Computed values

Formula	Symmetry	Case	Method	Remark	Photon energy at which the absorption coefficient reaches 1 μm⁻¹ [eV]
NaNbO2	P63/mmc	-	an independent-particle absorption spectrum (r2SCAN, shifted to HSE06's gap)	by direct transitions alone, 0.14 eV above the indirect gap	2.39
InGa3SeS3	P3m1	gap: own, wavelength: 589, thickness: 500	r2SCAN with independent particles and vdW-DF-cx's gap, where absorption reaches 1 per μm	-	1.50
F5RbSn2	Imm2	gap: G0W0, wavelength: 240, thickness: 500	r2SCAN+rVV10 with independent particles and G0W0's gap, where absorption reaches 1 per μm	by direct transitions alone, 0.06 eV above the indirect gap	5.85
INbTe	R3m	gap: G0W0, wavelength: 1064, thickness: 500	r2SCAN+rVV10 with independent particles and G0W0's gap, where absorption reaches 1 per μm	by direct transitions alone, 0.04 eV above the indirect gap	0.85